DFT results

- Pb2Ta2O7 in C2/m: DFT-PBEsol ΔHf -2.25 eV per atom
- Pd2CuIn in P4/mmm: DFT (r2SCAN) ΔHf -0.43 eV per atom
- Ta4N5 in I4/m: r2SCAN+rVV10 (remark: doubtful: it includes the strain energy of another functional's geometry) ΔHf -1.35 eV per atom
- Ag4CuBr5 in R3m: DFT (r2SCAN) ΔHf -0.48 eV per atom
- YHgSTe in R-3m: PET-OMAD-S (machine-learned potential) (remark: doubtful: it includes the strain energy of another functional's geometry) ΔHf -1.08 eV per atom
- LaYMgAl in P4mm: BLYP (remark: doubtful: it includes the strain energy of another functional's geometry) ΔHf -0.27 eV per atom
- In2Sn in Fm-3m: PET-OMat-S (machine-learned potential) ΔHf 0.01 eV per atom
- stannite Cu2CdSnTe4: PET-OMat-S (machine-learned potential) ΔHf -0.23 eV per atom
- Au3Te6BrCl2 in P1: PET-OMat-S (machine-learned potential) ΔHf -0.33 eV per atom
- MgHgZn2TeSe3 in Cc: DFT (LDA) (remark: doubtful: it includes the strain energy of another functional's geometry) ΔHf -0.60 eV per atom
- V7Mn in I4/mmm: MACE-MPA-0 (machine-learned potential) ΔHf -0.10 eV per atom
- CsGdS2 in P63/mmc: MACE-MPA-0 (machine-learned potential) ΔHf -1.85 eV per atom
- Sc2PdSb3 in P-4m2: PET-OMat-S (machine-learned potential) ΔHf -0.61 eV per atom
- Rh2Ni3 in I4/mmm: DFT-PBEsol ΔHf 0.07 eV per atom
- Sn3Si3C8 in R3m: MACE-MPA-0 (machine-learned potential) ΔHf 0.65 eV per atom
- YPd2Sn2 in I4/mmm: AM05 (remark: doubtful: it includes the strain energy of another functional's geometry) ΔHf -0.64 eV per atom